[r2SCAN+SOC] monoclinic Br₄CsRb (C2/m): mean atomic volume = 44.2 Å³/atom
[GGA-PBEsol] BaPAs (P21/m): mean atomic volume = 26.0 Å³/atom
[LDA] monoclinic CuIr₂Rh₂ (Cm), P = 5 GPa: mean atomic volume = 12.9 Å³/atom
[MS2] tetragonal AlGa₂N₃ (I4̄m2), biaxially strained by -0.75% in the (110) plane: mean atomic volume = 11.3 Å³/atom
[BEEF-vdW] monoclinic CdO₂Sr₂Te₂Zn (Cm): mean atomic volume = 26.4 Å³/atom
[PBEsol0] tetragonal BiBrCa₄Te₂ (I4/mmm): mean atomic volume = 31.3 Å³/atom
[GGA-PBEsol] rhombohedral CdS₄Zn₃ (R3m), P = 6 GPa: mean atomic volume = 19.1 Å³/atom
[MACE-MPA-0 (machine-learned potential)] tetragonal Co₂Ge₂Lu (I4/mmm), -3% axial strain in the [001] direction: mean atomic volume = 15.4 Å³/atom
[vdW-DF2] monoclinic AsNa₂O₄Y (P2/m): mean atomic volume = 13.8 Å³/atom
[PBEsol+D3(BJ)] tetragonal BaCl₄Cs₂ (I4/mmm): mean atomic volume = 41.1 Å³/atom
[PET-OMat-S (machine-learned potential)] monoclinic S₅V₂ (C2/c): mean atomic volume = 18.1 Å³/atom
[r2SCAN+D3(BJ)-ATM] monoclinic Cu₂Na₂Te₄Zr (C2/m): mean atomic volume = 25.2 Å³/atom